CuTe2I in P2_1/c, no. 14 | r2SCAN+rVV10 | highest hole effective mass in any crystal direction 2.13 m_0 | splitting between the top two valence bands at the VBM 0.26 eV | minimum interband spacing to the next-higher band over near-edge electron states 0.00 eV | smallest separation ΔE_min to the next band for near-edge hole states 0.00 eV | average effective mass of the heavier carrier 1.48 m_0
RbMgHF2 in Pmma, no. 51 | r2SCAN+rVV10 | volume per atom 13.3 Å^3/atom